DFT results

## gas-phase reaction GeMe3(O2CH) → GeMe3 + O2CH
r²SCAN-D4//PBE0-D3(BJ) results
remark: not checked against measurements
enthalpy of bond dissociation at 298 K: 397.9 kJ mol⁻¹

## gas-phase reaction InH2F → InHF + H
ωB97M-V//PBE0-D3(BJ) results
remark: not checked against measurements
enthalpy of bond dissociation at 298 K: 293.8 kJ mol⁻¹
Gibbs free energy of reaction at 298 K and 1 bar: 258 kJ mol⁻¹
Gibbs free energy of reaction at 500 K and 1 bar: 234 kJ mol⁻¹
Gibbs free energy of reaction at 700 K and 1 bar: 209 kJ mol⁻¹

## gas-phase reaction MgCp(NMe2) → MgCp + NMe2
CCSD(T)//PBE0-D3(BJ) results
remark: not checked against measurements
enthalpy of bond dissociation at 298 K: 286.6 kJ mol⁻¹

## the gas-phase reaction V(OH)4 → V(OH)3 + OH
ωB97M-V//PBE0-D3(BJ) in PySCF results
remark: not checked against measurements
enthalpy of bond dissociation at 298 K: 362.0 kJ mol⁻¹

## gas-phase reaction Zr(CF3)(NMe2)3 → Zr(CF3)(NMe2)2 + NMe2
PBE0-D3(BJ) results
remark: not checked against measurements; a species has a lower, rearranged form
enthalpy of bond dissociation at 298 K: 369.1 kJ mol⁻¹
reaction entropy at 298 K and 1 bar: 202 J/(mol K)

## the gas-phase reaction WCp(CO)2(NO) → WCp(CO)2 + NO
ωB97M(2)//PBE0-D3(BJ) results
remark: not checked against measurements; a ground state's spin is unsure
enthalpy of bond dissociation at 298 K: 420.9 kJ mol⁻¹

## the gas-phase reaction Al(NHMe)3 → Al(NHMe)2 + NHMe
PBE0-D3(BJ) results
remark: not checked against measurements
enthalpy of bond dissociation at 298 K: 388.5 kJ mol⁻¹
reaction entropy at 298 K and 1 bar: 182 J/(mol K)

## the gas-phase reaction WF5(OSiMe3) → WF5 + OSiMe3
ωB97M(2)//PBE0-D3(BJ) results
remark: not checked against measurements
enthalpy of bond dissociation at 298 K: 460.7 kJ mol⁻¹

## gas-phase reaction SiCl2(PMe3) → SiCl2 + PMe3
ωB97M-V//PBE0-D3(BJ) results
remark: not checked against measurements
enthalpy of bond dissociation at 298 K: 100.3 kJ mol⁻¹
Gibbs free energy of reaction at 298 K and 1 bar: 54 kJ mol⁻¹
Gibbs free energy of reaction at 500 K and 1 bar: 20 kJ mol⁻¹
Gibbs free energy of reaction at 700 K and 1 bar: -12 kJ mol⁻¹

## gas-phase reaction CrCl2 → CrCl + Cl
PBE0-D3(BJ) results
enthalpy of bond dissociation at 298 K: 364.6 kJ mol⁻¹
reaction entropy at 298 K and 1 bar: 110 J/(mol K)

## gas-phase reaction Ni(CO)3 → Ni(CO)2 + CO
CCSD(T)//PBE0-D3(BJ) results
enthalpy of bond dissociation at 298 K: 140.4 kJ mol⁻¹

## gas-phase reaction MgI2 → MgI + I
r²SCAN-D4//PBE0-D3(BJ) results
remark: not checked against measurements
enthalpy of bond dissociation at 298 K: 318.9 kJ mol⁻¹

## gas-phase reaction La(NiPr2)3 → La(NiPr2)2 + NiPr2
r²SCAN-D4//PBE0-D3(BJ) results
remark: not checked against measurements
enthalpy of bond dissociation at 298 K: 328.0 kJ mol⁻¹

## gas-phase reaction SiEt4 → SiEt3 + Et
r²SCAN-D4//PBE0-D3(BJ) results
enthalpy of bond dissociation at 298 K: 333.7 kJ mol⁻¹

## gas-phase reaction ZrPh4 → ZrPh3 + Ph
r²SCAN-D4//PBE0-D3(BJ) results
remark: not checked against measurements
enthalpy of bond dissociation at 298 K: 324.5 kJ mol⁻¹

## the gas-phase reaction GeMe3(hfac) → GeMe3 + hfac, hfac: hexafluoroacetylacetonato
r²SCAN-D4//PBE0-D3(BJ) results
remark: not checked against measurements
enthalpy of bond dissociation at 298 K: 353.6 kJ mol⁻¹

## the gas-phase reaction Ni(CO)3(PMe3) → Ni(CO)2(PMe3) + CO
PBE0-D3(BJ) results
remark: this method missed its lab check
enthalpy of bond dissociation at 298 K: 129.3 kJ mol⁻¹
reaction entropy at 298 K and 1 bar: 170 J/(mol K)

## gas-phase reaction Ti(C5Me5)Et3 → Ti(C5Me5)Et2 + Et
r²SCAN-D4//PBE0-D3(BJ) results
enthalpy of bond dissociation at 298 K: 195.9 kJ mol⁻¹

## gas-phase reaction Ba(OAc)2 → Ba(OAc) + OAc
r²SCAN-D4//PBE0-D3(BJ) results
remark: not checked against measurements
enthalpy of bond dissociation at 298 K: 484.9 kJ mol⁻¹

## gas-phase reaction AlEt3(NH3) → AlEt3 + NH3
r²SCAN-D4//PBE0-D3(BJ) results
remark: this method missed its lab check
enthalpy of bond dissociation at 298 K: 101.5 kJ mol⁻¹

## gas-phase reaction SnH2(PMe3) → SnH2 + PMe3
ωB97M-V//PBE0-D3(BJ) in PySCF results
remark: not checked against measurements
enthalpy of bond dissociation at 298 K: 109.9 kJ mol⁻¹

## gas-phase reaction GeF3(OH) → GeF3 + OH
r²SCAN-D4//PBE0-D3(BJ) results
remark: not checked against measurements
enthalpy of bond dissociation at 298 K: 413.9 kJ mol⁻¹

## the gas-phase reaction Zn(NMe2)(OH) → Zn(NMe2) + OH
CCSD(T)//PBE0-D3(BJ) results
remark: not checked against measurements
enthalpy of bond dissociation at 298 K: 429.1 kJ mol⁻¹

## gas-phase reaction PbEt2 → PbEt + Et
r²SCAN-D4//PBE0-D3(BJ) results
enthalpy of bond dissociation at 298 K: 142.5 kJ mol⁻¹

## gas-phase reaction SF4 → SF3 + F
r²SCAN-D4//PBE0-D3(BJ) results
remark: not checked against measurements
enthalpy of bond dissociation at 298 K: 386.3 kJ mol⁻¹

## gas-phase reaction Zn(nPr)2 → Zn(nPr) + nPr
CCSD(T)//PBE0-D3(BJ) results
remark: the same calculation in ωB97M-V missed its lab check
enthalpy of bond dissociation at 298 K: 297.9 kJ mol⁻¹

## gas-phase reaction MoF3Cl2 → MoF3Cl + Cl
CCSD(T)//PBE0-D3(BJ) results
enthalpy of bond dissociation at 298 K: 231.7 kJ mol⁻¹

## gas-phase reaction Co(CO)2(NO)(OH2) → Co(CO)2(NO) + H2O
r²SCAN-D4//PBE0-D3(BJ) results
remark: this method missed its lab check; the program warned about an electronic state
enthalpy of bond dissociation at 298 K: 60.9 kJ mol⁻¹

## gas-phase reaction BBr3(PMe3) → BBr3 + PMe3
r²SCAN-D4//PBE0-D3(BJ) results
remark: this method missed its lab check
enthalpy of bond dissociation at 298 K: 148.9 kJ mol⁻¹

## gas-phase reaction SnMeCl3 → SnMeCl2 + Cl
CCSD(T)//PBE0-D3(BJ) results
enthalpy of bond dissociation at 298 K: 366.8 kJ mol⁻¹

## gas-phase reaction BEtCl2 → BEtCl + Cl
r²SCAN-D4//PBE0-D3(BJ) results
remark: not checked against measurements
enthalpy of bond dissociation at 298 K: 495.7 kJ mol⁻¹

## the gas-phase reaction IrCl(CO)2 → Ir(CO)2 + Cl
PBE0-D3(BJ) results
remark: not checked against measurements; spin-orbit coupling is treated only roughly
enthalpy of bond dissociation at 298 K: 386.6 kJ mol⁻¹
reaction entropy at 298 K and 1 bar: 119 J/(mol K)